{"formula": "gas-phase dissociative ionization e⁻ + HfCpBr3 → HfBr3 + Cp⁺ + 2 e⁻", "xc": "r2SCAN-D4//ωB97X-D3(BJ)", "remark": "not checked against measurements", "0 K thermochemical limit for the reaction [eV]": 12.53}
{"formula": "alpha-quartz SiO2", "case": "complex of Si-site P and O-site N (P_Si–N_O), charge +1, spin 1/2, about C1 symmetry, nucleus: P with 3 O at 1.53 Å and 1 N at 1.62 Å, part of the defect, 1.62 Å from the atom with the most spin", "xc": "PBEsol on HSE06 geometries", "net unpaired spin inside the atomic Voronoi polyhedron [electrons]": 0.007}
{"formula": "amorphous HfO2 with 6.7 OH per nm²", "case": "reaction [C4H10N]* + HfCp(NMe2)3 → NMe2* + [C4H10N]Hf(C5H5)(NMe2)2 (HfCp(NMe2)3 = (cyclopentadienyl)tris(dimethylamido)hafnium) at a full inhibitor layer of butylamine (bound by BuNH2 + OH* → C4H10N* + H2O; 4.2 per nm²), less one molecule per cell,, 1.19 nm² cell, gas at 10 Pa", "xc": "transition-state theory on optB88-vdW//r2SCAN+rVV10", "remark": "not checked against measurements; from a constrained structure, not a true saddle; in the adsorbed product the ligand only bridges to the surface; one patch of a glass that a learned potential made; the constraint may raise the top; with estimated vibrations", "log10 of the rate constant of the reverse reaction in s⁻¹ at 250 °C": 9.6}
{"formula": "Rh", "sg": "Fm-3m, #225", "case": "isolated [110] wire in vacuum, 0.63 nm in diameter,, 6 atoms per period", "xc": "PBEsol on rescaled r2SCAN geometries", "remark": "functionals differ widely on its moments", "Fermi-level DOS per atom [states/(eV atom)]": 2.44}
{"formula": "elementary step Al(CH3)Br* + * → Al(CH3)* + Br* on Al3Ti(110) with Al termination", "xc": "rev-vdW-DF2", "remark": "this method missed its lab check; the top lies below the separated reactants or products", "ETS − EIS, with the adsorbed reactant as initial state [eV]": 0.14}
{"formula": "gaseous RuOBr", "case": "name: bromooxoruthenium", "xc": "r2SCAN-D4//ωB97X-D3(BJ)", "remark": "not checked against measurements; a ground state's spin is unsure; an electronic state is unsure; lacks the spin-orbit correction", "VIE [eV]": 9.26}
{"formula": "amorphous In-Ga-Zn oxide (In:Ga:Zn = 2:1:2)", "case": "Zn atom (bonded to 4 O at 1.95 to 2.03 Å), defect-free, quenched sample 4", "xc": "r²SCAN", "remark": "such values missed their lab check; a learned potential made the glass", "⁶⁷Zn C_Q [MHz]": -17.7, "quadrupolar asymmetry": 0.22}
{"formula": "a Ge dangling bond (backed by three Ge) near the interface of GeO2 on Ge(001)", "case": "1.5 Å into the Ge from interface 2, total charge +1, reaction: Ge-H + H on an anion → bare Ge + H2", "xc": "HSE06", "remark": "one path at one site in one model; the reactants have a lower arrangement; not checked against measurements", "initial state (IS) energy with the noninteracting neutral dangling bond, H2 gas molecule and Ge valence-band-edge hole as the reference [eV]": -0.32}
{"formula": "α-AlF3(11-20)", "case": "reaction Al* + pyridine(g) → Al(py)* (py = pyridine) at a top Al atom (originally bonded to 5 F), 1.39 nm² supercell", "xc": "HSE06-D3(BJ)//r2SCAN+rVV10", "remark": "not checked against measurements", "ΔE_rxn for the ligand-uptake step [eV]": -2.00}
{"formula": "freestanding anatase-phase (I41/amd) TiO2 nanosheet with (001) faces and 6 cation layers", "case": "in-plane cell optimized, areas taken as A0 (as cut), no surface passivation", "xc": "r2SCAN+rVV10", "remark": "not checked against measurements; these methods wrongly put other TiO2 phases below rutile", "total energy referenced to the bulk rutile structure (space group P42/mnm) [meV per cation]": 321.2, "relative energy of the corresponding bulk phase (bulk rutile, P42/mnm, taken as zero) [meV per cation]": -4.3}
{"formula": "ZnInGaO4", "sg": "R3m, #160", "case": "Au in an interstitial position (Au_i), using elemental reference phases for the atomic chemical potentials", "xc": "rev-vdW-DF2 with HSE06 band edges", "remark": "a lower state may be missing; not checked against measurements", "formation energy (EF = Eg/2) [eV]": 3.16, "q minimizing the formation energy E_f(q) at EF = Eg/2 above the VBM [e]": 1}
{"formula": "CoSi2 (fluorite, C1), Σ11 (113)[1-10] symmetric tilt GB, Cl on Co site", "case": "one segregated atom for every 0.94 nm² of boundary", "xc": "PBEsol", "remark": "not checked against measurements; the solute relaxes over 1 Å off that site", "ΔE_seg for the lowest-energy segregation site, bulk CoSi2 substitutional reference (negative = attractive) [eV]": -0.82}